Compound & Symmetry & Theory & Result \\
\hline
AgNa$_{2}$PSe$_{4}$ & I$\bar{4}$ & r²SCAN+rVV10 & electron DOS effective mass 1.1 m_0; electron effective density of states (Nc) at 300 K 3e+19 per cm³; spacing of the two lowest CBs 1.61 eV; effective mass of holes 1.1 m_0; m*$_{DOS}$,h 1.2 m_0; effective DOS N$_{v}$ (T = 300 K) 3.4e+19 per cm³ \\
Co$_{4}$Ga$_{9}$La$_{11}$ & Cmmm & r²SCAN & PDOS(E$_{F}$) of lanthanum 5d orbitals per eV per atom of La 0.59; PDOS(E$_{F}$) of lanthanum 4f orbitals per eV per atom of La 0.092; PDOS(E$_{F}$) of cobalt 3d orbitals per eV per atom of Co 0.71; PDOS(E$_{F}$) of gallium 4s orbitals per eV per atom of Ga 0.017; PDOS(E$_{F}$) of gallium 4p orbitals per eV per atom of Ga 0.49 \\
Cu2PuBr8 & C2/m & r²SCAN+rVV10 & intralayer electron effective mass 5.5 m_0; electron DOS effective mass 6.5 m_0; electron effective density of states (Nc) at 300 K 4.1e+20 per cm³; energy offset of the next same-spin conduction band 0.04 eV; energy separation to the opposite-spin conduction band minimum 0.50 eV; effective mass of holes 4.3 m_0 \\
AgBa$_{6}$Bi$_{2}$I$_{3}$ & C2/m & HSE06 & magnitude of the largest Ag magnetic moment within atomic spheres 0.12 μ_B \\
CaCu4Au & F-43m & r²SCAN & real part ε$_{1}$ of the complex permittivity for 633 nm light -6.8; imaginary dielectric function ε$_{2}$(633 nm) 15 \\
Cl$_{2}$F$_{5}$Mn$_{2}$Tl$_{3}$ & I4/mmm & r²SCAN+U+rVV10 & mean Bader atomic volume of thallium 26.1 Å3; mean Bader atomic volume of manganese 10.0 Å3; mean Bader atomic volume of chlorine 28.1 Å3; mean Bader atomic volume of fluorine 13.6 Å3 \\
AgLa$_{2}$Rh$_{3}$Sb$_{4}$ & P$\bar{4}$m2 & r²SCAN & mean Bader atomic volume of lanthanum 23.0 Å3; mean Bader atomic volume of rhodium 21.4 Å3; mean Bader atomic volume of silver 19.9 Å3; mean Bader atomic volume of antimony 23.6 Å3 \\
BaNpO$_{5}$Rb$_{2}$ & Immm & r²SCAN & average electron effective mass 4.00 m_0 \\
Al$_{4}$O$_{8}$RaSr & Imm2 & HSE06 & theoretical energy gap 5.98 eV \\
phosphorus trioxide & P2$_{1}$/c & r²SCAN+rVV10 & number of electrons in occupied 3p states per P atom 1.8; P 3p-band center vs. VBM (occupied states) -4.59 eV; number of electrons in occupied 2p states per O atom 4.6; O 2p-band center vs. VBM (occupied states) -5.17 eV \\
Y4Sb2AsSe & P2/m & r²SCAN+rVV10 & unscreened Drude plasma energy 3.67 eV; lowest bulk plasmon energy 0.98 eV; width of the transparent region above the plasmon frequency 0.03 eV; α$_{s}$ (opaque sample) 63 %; daylight transmittance of a 10 nm film 42 %; hyperbolic spectral bandwidth Δ(ħω) 0.00 eV \\
Sn3SbTe4 & I4/mmm & r²SCAN+rVV10 & K$_{0}$ 48 GPa \\